First-principles data

[optB88-vdW//rev-vdW-DF2] Cl loss from Ta(CH₃)₃Cl₂* to give Ta(CH₃)₃Cl* and Cl* on the Si-terminated (101̄2) facet of TaSi₂ already carrying 13.8 H adatoms per nm², supercell area of 1.53 nm² (remark: the same calculation in rev-vdW-DF2 missed its lab check on clean surfaces' barriers; the surface itself rearranges): activation barrier from the adsorbed reactant = 0.96 eV, energy of the transition state relative to the gas-phase reactant = 0.22 eV
[HSE06 on r²SCAN geometries] amorphous indium gallium oxide with an atomic In:Ga ratio of 1:5, O atom (bonded to 3 Ga; 3.81 Å from the defect) at interstitial H (charge -1; as a hydroxyl; nearest metals Ga at 2.4 Å, Ga at 2.5 Å, Ga at 2.5 Å, Ga at 2.7 Å and Ga at 2.8 Å) (remark: such values missed their lab check; a learned potential made the glass; metals trap two of the electrons, and in HSE06 such forms are almost never as stable as charge +1): quadrupole coupling C_Q of ¹⁷O = 4.87 MHz
[harmonic transition-state theory on RPBE//rev-vdW-DF2] Ta–Cl bond cleavage in TaCl* on Al-terminated Al₃Ta(110) precovered to 2.9 I per nm², supercell area of 1.4 nm² (remark: an adsorbed state may be short-lived): log10 of the forward rate constant in s⁻¹ (200 °C) = 8.0, log10 of the forward rate constant in s⁻¹ (300 °C) = 8.7, log10 of the forward rate constant in s⁻¹ (400 °C) = 9.3, log10 of the backward rate constant in s⁻¹ (300 °C, per site at unit coverages) = 9.5
[HSE06 ΔSCF] Si₃N₄ on the polar planes of Al₀.₂₅Ga₀.₇₅N, Si atom (bonded to 4 N at 1.70 to 1.78 Å; 3.4 Å from the defect's centre; 3.2 Å into the amorphous Si3N4 from the interface at the N face (000-1) of Al0.25Ga0.75N) at an N vacancy (charge +1; 4.0 Å into the amorphous Si3N4 from the interface at the N face (000-1) of Al0.25Ga0.75N) in a stack (remark: atoms' shifts narrowly missed their lab check; one small model of the interface; the frozen core made Si's shifts 12% too large in test molecules): core-level Si 2p binding-energy shift (relative to the same atom without the defect) = 1.06 eV
[r²SCAN on HSE06 geometries] zircon-type hafnium(IV) silicate, O vacancy complexed with a F atom occupying an O lattice site, charge 0, spin 1/2, about Cs symmetry, nucleus: F with 2 Hf at 2.06 to 2.27 Å and 1 Si at 2.35 Å, part of the defect, 2.35 Å from the atom with the most spin (remark: this charge is never the stable one): net spin on the atom (in its Voronoi cell) = 0.063 electrons
[r²SCAN ΔSCF on r²SCAN+rVV10 geometries] pristine Ir(111), surface Ir atom (bonded to 9 Ir, and to O of the adsorbate; level with the adsorbate-free surface's top heavy atom; one of 3 alike) beside intact adsorbed Ir(acac)3, θ = 0.63 nm⁻² (remark: its lab check passed, but had no case like this): core-level Ir 4f7/2 binding energy (from the Fermi level, calibrated to one measured line) = 60.72 eV, core-level Ir 4f7/2 binding-energy shift (relative to the substrate's own line) = -0.08 eV, initial-state part of the Ir 4f7/2 shift (relative to the substrate's own line) = -0.17 eV, final-state (screening) part of the Ir 4f7/2 shift (relative to the substrate's own line) = 0.09 eV
[rev-vdW-DF2] Al(N(CH3)2)Cl adsorbed on Al/Ru-terminated RuAl(110) (remark: this method missed its lab check): formation energy (against Al(s), CH4(g), NH3(g), HCl(g) and H2(g)) = -1.65 eV
[r²SCAN] cubic BAs (F-43m), As on B's site next to a vacancy of B, charge -1 (remark: such values missed their lab check, which had only other elements; one k-point can split like atoms by about 0.3 eV): initial-state B 1s binding-energy shift from the perfect crystal (mean over 2 atoms 2.9 Å from the defect's centre) = -0.48 eV, initial-state B 1s binding-energy shift from the perfect crystal (mean over 2 atoms 3.0 Å from the defect's centre) = -0.44 eV, initial-state B 1s binding-energy shift from the perfect crystal (mean over 2 atoms 3.8 Å from the defect's centre) = -0.68 eV, initial-state B 1s binding-energy shift from the perfect crystal (mean over 2 atoms 4.5 Å from the defect's centre, the lower in value of 2 sorts there) = -0.67 eV, initial-state B 1s binding-energy shift from the perfect crystal (one atom 4.5 Å from the defect's centre, the higher in value of 2 sorts there) = -0.03 eV, initial-state B 1s binding-energy shift from the perfect crystal (one atom 5.0 Å from the defect's centre) = -0.37 eV
[PBEsol on HSE06 geometries] beta-gallium sesquioxide, Hf atom occupying a Ga lattice site complexed with a Be atom occupying a Ga lattice site, charge +1, spin 1/2, on the Ga site with 4 O at a mean 1.84 Å and the Ga site with 6 O at a mean 2.00 Å, about C1 symmetry, nucleus: Ga with 4 O at 1.83 to 1.88 Å, 3.35 Å from the atom with the most spin: quadrupole coupling eQVzz/h of ⁶⁹Ga = 20.9 MHz, net spin on the atom (in its Voronoi cell) = 0.000 electrons
[HISS] cubic Y2O3 (Ia-3), F on O's site, net spin 0 μB at charge +1 and 1 μB at charge 0 (remark: the host also self-traps holes; such values missed their lab check): emission width at 0 K (hole capture at charge 0) = 0.58 eV
[r²SCAN with semicore states] amorphous mixed oxide of indium, gallium and zinc in the atomic proportions 3:2:1, O atom (bonded to 3 In and 1 Ga at 1.91 to 2.23 Å), non-defective cell, melt-quench realization 4 (remark: such values missed their lab check; a learned potential made the glass; the sign means little, as η is near 1): quadrupole coupling C_Q of ¹⁷O = 1.92 MHz
[GGA-PBEsol] lateral Al transport along the coincidence interface of the (111) face of Rh with the Si-terminated (111) face of 3C-SiC, surface cell ratio 4:3, misorientation 30°, ε1 = 0.7% and ε2 = 0.7% in SiC (remark: the same calculation in r2SCAN missed its lab check; an idealized interface): migration barrier of the pair of substitutional Al and a vacancy on Rh sites (along [-101]) = 1.78 eV, migration barrier of the pair of substitutional Al and a vacancy on Rh sites (along [1-21]) = 1.78 eV